First-principles data

Formula & Symmetry & System & Method & Calculated energy gap between occupied and unoccupied states [eV] \\
\hline
Ge2S3Se & - & P substituting for S (site 1 of 3) in a sheet, 16.7% P & PBE & 0.000 \\
BiSbSeTe$_{2}$ & No. 6 & I$_{Te}$ (next to 1 Bi, 2 Sb and 3 Te), 25% I doping & LDA & 0.000 \\